First-principles data

compound	space group	system	theory	remark	result
low-density amorphous structure of InGaZnO4 at 5.53 grams per cubic centimetre	-	O atom (bonded to 1 In and 2 Ga; 3.89 Å from the defect) at an O vacancy holding one H (charge -1; as H on metal; the missing O was bonded to 1 In, 1 Ga and 2 Zn; nearest metals Ga at 1.9 Å, Zn at 2.0 Å, In at 2.2 Å, Zn at 2.7 Å and Ga at 3.5 Å)	r2SCAN meta-GGA	such values missed their lab check; a learned potential made the glass; it may ionize in a larger cell; metals trap two of the electrons, and in HSE06 such forms are almost never as stable as charge +1	C_Q(¹⁷O) 5.66 MHz; EFG asymmetry parameter η 0.62
quartz (silicon dioxide)	P3221	C–Mg defect pair (CSi–MgSi), charge -1, spin 1/2, about C1 symmetry, nucleus: Mg with 4 O at 1.87 to 2.00 Å, part of the defect, 3.67 Å from the atom with the most spin	PBEsol on HSE06 geometries	-	²⁵Mg nuclear quadrupole coupling constant 11.6 MHz; net spin within the atom's Voronoi cell -0.001 electrons
monoclinic hafnium dioxide	-	N–vacancy defect pair (NO–VO), charge 0, spin 1/2, on the O site with 4 Hf at a mean 2.20 Å and the O site with 3 Hf at a mean 2.08 Å, about C1 symmetry, nucleus: Hf with 5 O at 2.05 to 2.25 Å and 1 N at 2.08 Å, 3.44 Å from the atom with the most spin	PBEsol on HSE06 geometries	-	net spin within the atom's Voronoi cell 0.167 electrons
bare Ru(0001) slab	-	reaction HfCp2Cl2 → Hf(C5H5)2Cl* + Cl* (HfCp2Cl2 = dichlorobis(cyclopentadienyl)hafnium) at a full inhibitor layer of acetylacetone (enol) (bound by Hacac → C5H7O2* + ½ H2; 2.5 per nm²), supercell area 1.57 nm², p_gas = 10 Pa	transition-state theory on r²SCAN+rVV10	not checked against measurements; from a constrained structure, not a true saddle; other bonds change too; the inhibitors move aside, over an unknown barrier; the product can fall back, so it assumes a further step that takes 1 s; the top may be a constrained point on the way into the layer; with estimated vibrations	log10 of the net turnover frequency in s⁻¹ at 150 °C, neglecting competing reactions -7.6; log10 of the net turnover frequency in s⁻¹ at 250 °C, neglecting competing reactions -8.9; log10 of the net turnover frequency in s⁻¹ at 350 °C, neglecting competing reactions -9.8